Simulation summary

crystal  space group  theory  result
In3GaNAs3  P3m1, trigonal  HSE06 hybrid DFT  calculated energy gap 0.00 eV
HgZn3O4  P-4m2  r2SCAN meta-GGA  frequency of the lowest Γ-point optical mode (negative values denote imaginary frequencies) -30.27 cm⁻¹